Calculated properties

Compound; Symmetry; System; Theory; Remark; Result; observed
MgPtPdAu; Pmmm; -; r2SCAN; -; density of states within about 0.4 eV of the Fermi energy 0.539 states/eV per atom; -
NaNpCO5; #31; (100) surface plane, slab thickness = 9.7 Å; PBEsol; -; E_surf 0.86 J m-2; -
rhombohedral Al4C3; R-3m; Rh substituting for Al (4-fold site), 1 in 28; PBEsol; -; ΔE_sub 3.63 eV; -
Cu2CrSe4; #121; 2D sheet, 3-layer; HSE06; -; theoretical Eg^dir 1.120 eV; -
FePt6Cu; #123; Zn_Fe defect, substituted fraction x = 1/4; r2SCAN; -; "lattice parameter along the a axis 3.880 Å; c-axis lattice parameter 7.729 Å; average distance from the dopant site to its 12 nearest neighbors 2.747 Å; ΔV_atom/V_atom 0.050 %"; -
Zr2PtGa2; P4/mbm; neutral Zr-on-Ga antisite, 30-atom cell, from the pure elements; HSE06; doubtful: it includes the strain energy of another functional's geometry; energy of formation 3.02 eV; -
Zr4NiGa; #97; (100) surface plane, slab thickness = 6.7 Å; PBEsol; -; E_surf 2.02 J m-2; -
HfNi2As2; #164; V_As (q = 0) defect, pure-element reservoirs, 30-atom supercell; r2SCAN; -; energy of formation 3.13 eV; -
Ru4Ni3; #12; -; MVS; -; density of states within about 0.2 eV of the Fermi energy 1.110 states/eV per atom; -
AlNbO4; #13; (001) surface plane, slab thickness = 7.3 Å; HSE03; doubtful: it includes the strain energy of another functional's geometry; E_surf 1.48 J m-2; -
RbLi2YCl6; R-3; (11-20) surface, 13.0 Å film; optB86b-vdW; -; theoretical band gap Eg 4.63 eV; -
ZrRh; #63; -; r2SCAN+rVV10; -; theoretical band gap Eg 0.00 eV; ZrRh (phase not stated): band gap 0 eV (a metal, no gap)
TiCo2Al; #123; Zr_Ti defect, substituted fraction x = 1/8; PBEsol; -; "density of states within about 0.4 eV of the Fermi energy 0.695 states/eV per atom; spin polarisation near the Fermi level 14.28 %; total spin magnetic moment of the cell 5.237 Bohr magnetons; largest atomic spin magnetic moment 0.376 Bohr magnetons"; -
Ca2MgAu; P4/mmm; (110) surface, 7.6 Å film; sX-LDA; doubtful; density of states within about 0.2 eV of the Fermi energy 0.768 states/eV per atom; -
Pd12AuIn3; P4/mmm; neutral Pd vacancy (site 5 of 5), 32-atom cell, from the pure elements; PET-OMat-S (machine-learned potential); -; energy of formation 1.03 eV; -
Hf4C2SbTe; #187; Si_Sb defect, substituted fraction x = 1/4; PET-OMat-S (machine-learned potential); -; ΔE_sub 0.22 eV; -
BaMnPF; P4/nmm; neutral F vacancy, 32-atom cell; r2SCAN; -; "density of states within about 0.4 eV of the Fermi energy 0.305 states/eV per atom; total spin magnetic moment of the cell 38.1 Bohr magnetons; largest atomic spin magnetic moment 4.278 Bohr magnetons"; -
TaAu5; P4/mmm; (110) surface, 6.2 Å film; PET-OMAD-S (machine-learned potential); -; E_surf 1.47 J m-2; -
Nb8Sn; #139; (100) surface plane, slab thickness = 9.8 Å; HSE12; doubtful: it includes the strain energy of another functional's geometry; E_surf 2.76 J m-2; -
Li2SrSe2; P-3m1; (11-20) surface, 6.4 Å film; HSE06; -; theoretical band gap Eg 3.20 eV; -
Mn2Fe2PdNi3; P4/mmm; (110) surface, 5.6 Å film; r2SCAN; -; "density of states within about 0.2 eV of the Fermi energy 0.576 states/eV per atom; spin polarisation near the Fermi level -51.14 %; largest atomic spin magnetic moment 4.084 Bohr magnetons"; -
Mo3B2; #127; Nb_Mo defect (12-fold site), substituted fraction x = 1/18; r2SCAN; -; "lattice parameter along the a axis 6.025 Å; c-axis lattice parameter 3.149 Å; average distance from the dopant site to its 12 nearest neighbors 2.642 Å; ΔV_atom/V_atom 0.627 %"; -
Zn2VO4; #74; Ga_Zn defect (6-fold site), substituted fraction x = 1/8; HSE06; doubtful; theoretical width of the largest electronic gap close to EF 1.607 eV; -
MgCdZn2O4; #160; V_Cd (q = 0) defect, pure-element reservoirs, 32-atom supercell; r2SCAN; -; energy of formation 4.84 eV; -